Simulation summary

Formula & Space group & Case & Theory & Remark & Result & measured \\
\hline
3C-silicon carbide & F4̄3m, cubic & Al substitutional on Si (Al_Si), M_tot = 1 μ_B at q = 0, M_tot = 0 μ_B at q = -1 & HISS & this method missed its lab check & acceptor ionization energy (0/-) 0.34 eV; (0/-) thermodynamic transition level below the conduction band edge 2.41 eV & SiC (3C, F-43m): defect level above the valence band = 200 meV (for Al, acceptor, approximate value, Hall effect) \\
hydroxylated β-Ga₂O₃(010) (5.8 terminal OH/nm², 5.8 bridging OH/nm²) & - & Cl atom (in Cl3Ti; bonded to Ti; one of 2 alike) of the adsorbed product of the step O-H* + TiCl4 → O-TiCl3* + HCl, coverage 0.73 × 10¹⁴ cm⁻² & r2SCAN on r2SCAN+rVV10 geometries & the product may have lower forms & Bader effective charge of chlorine in the ground state -0.58 e; Bader charge on Cl in the core-hole state, including the charge of the hole 0.08 e; screening electrons gained by the adsorbate with the core hole (Bader count, which overstates charge transfer) 0.28 & - \\
amorphous oxide of In and Ga in the atomic ratio 1:1 & - & O atom (bonded to 3 In and 1 Ga; 3.57 Å from the defect) at an O vacancy (charge 0; the missing O was bonded to 3 In and 1 Ga; nearest metals Ga at 1.6 Å, In at 2.1 Å, In at 2.6 Å, In at 2.6 Å and Ga at 3.6 Å) & HSE06 on r2SCAN geometries & such values missed their lab check; a learned potential made the glass & oxygen-17 quadrupolar coupling C_Q -2.23 MHz & - \\
H₂O₂(ads) → OOH(ads) + H(ads) on Ir(111) with 1.9 nm⁻² of preadsorbed hexafluoroacetylacetonate & - & 1.61 nm² cell, hfac: hexafluoroacetylacetonate & harmonic transition-state theory on optB88-vdW//rev-vdW-DF2 & the same calculation in rev-vdW-DF2 missed its lab check on clean surfaces' barriers; the barrier may be far too high, as the path may not begin at the reactant's lowest pose; any barrier to entering the layer is left out; only an estimate, as no saddle converged; may be too fast, as any rise to the separated fragments isn't counted; a reactant or product has no intact minimum; further bonds break past the saddle & log10 of the reactive sticking probability at 300 °C, assuming no blocking by the layer -1.3 & - \\
hexagonal molybdenum monocarbide & P6̄m2, hexagonal & Mn substitutional on Mo (Mn_Mo) & r2SCAN & not checked against measurements & Mn impurity formation energy, referenced to bulk Mn and bulk Mo 1.49 eV & - \\
gaseous Co(MeCp)2 & - & name: bis(methylcyclopentadienyl)cobalt & G0W0@ωB97X-D3(BJ)//ωB97X-D3(BJ) & not checked against measurements & binding energy of occupied level 7, counted from the highest, with levels of like energy grouped 8.4 eV; binding energy of occupied level 8, counted from the highest, with levels of like energy grouped 8.5 eV; binding energy of occupied level 9, counted from the highest, with levels of like energy grouped 8.6 eV; binding energy of occupied level 10, counted from the highest, with levels of like energy grouped 8.8 eV; binding energy of occupied level 11, counted from the highest, with levels of like energy grouped 8.8 eV; binding energy of occupied level 12, counted from the highest, with levels of like energy grouped 8.9 eV & - \\
cubic ordered Mg₀.₇₅Cd₀.₂₅Te & P4̄3m, cubic & Pt interstitial (Ptᵢ), ordered alloy & DD-RSH-CAM & a lower state may be missing; a charge may not be stable; this method missed its lab check & highest stable charge state 2 e; lower limit of the stable charge states -2 e & - \\
amorphous oxide of In and Zn in the atomic ratio 2:1 & - & In atom (bonded to 6 O; 3.29 Å from the defect) at interstitial H (charge -1; as H on metal; nearest metals Zn at 1.7 Å, In at 2.0 Å, Zn at 2.5 Å, In at 3.1 Å and In at 3.3 Å) & LAK on r2SCAN geometries & such values missed their lab check, which had only other elements; a learned potential made the glass; usually not the lowest form at this charge; includes a lasting rearrangement of the glass & quadrupole coupling constant C_Q of ¹¹⁵In -329 MHz & - \\